Computed values

We ran transition-state theory on ωB97M-V//r2SCAN+rVV10 on the reaction Ru(C6H6)(chd·H)* + H2 → Ru(chd·H)(H2)* + C6H6 (with the co-reactant's H-H bond parted) on amorphous HfO₂ surface with an OH density of 6.7 nm⁻² and chemisorbed O-Ru(C₆H₆)(chd·H)* formed when Ru(C₆H₆)(chd) reacts at O-H* with H transferred to the chd ligand (A = 1.19 nm², P = 10 Pa) (remark: not checked against measurements; a lower path may exist; a structure isn't fully relaxed; one patch of a glass that a learned potential made; the saddle may be that of another motion; with estimated vibrations) and found that its lg(k/s⁻¹) for the reaction starting from the adsorbed state, 250 °C is -3.9.
We ran transition-state theory on rev-vdW-DF2//r2SCAN+rVV10 on the reaction Ru(tmm)(CO)3 → Ru(tmm)(CO)2* + CO (Ru(tmm)(CO)3 = tricarbonyl(trimethylenemethane)ruthenium) at a full inhibitor layer of butanethiol (bound by BuSH + OH* → C4H9S* + H2O; 4.1 per nm²), less one molecule per cell, on OH-terminated a-MoO₃ (4.1 OH/nm²) as a model for molybdenum native oxide (A = 1.46 nm², P = 10 Pa) (remark: not checked against measurements; from a constrained structure, not a true saddle; one patch of a glass that a learned potential made; with estimated vibrations) and found that its lg(k/s⁻¹) for the reaction starting from the adsorbed state, 250 °C is -7.7.
We ran transition-state theory on rev-vdW-DF2//r2SCAN+rVV10 on the reaction MoF6 → MoF5* + F* at a full inhibitor layer of ethanol (bound by EtOH + OH* → C2H5O* + H2O; 5.4 per nm²), less one molecule per cell, on a-Al₂O₃ with an OH site density of 7.2 sites/nm² (A = 1.11 nm², P = 10 Pa) (remark: not checked against measurements; one patch of a glass that a learned potential made; the inhibitors move aside, over an unknown barrier; the slab has a lower form; with estimated vibrations) and found that its lg(k/s⁻¹) for the reaction starting from the adsorbed state, 400 °C is 2.3.
We ran transition-state theory on rev-vdW-DF2//r2SCAN+rVV10 on the reaction [C2H5O]* + Hf(NMe2)4 → NMe2* + [C2H5O]Hf(NMe2)3 (Hf(NMe2)4 = tetrakis(dimethylamido)hafnium) at a full inhibitor layer of ethanol (bound by EtOH → C2H5O* + H*; 5.1 per nm²), less one molecule per cell, on bare C54 TiSi₂(001) surface (A = 1.57 nm², P = 10 Pa) (remark: not checked against measurements; a lower path may exist; from a constrained structure, not a true saddle; the slab has a lower form; with estimated vibrations) and found that its lg(k/s⁻¹) for the reaction starting from the adsorbed state, 250 °C is -9.9.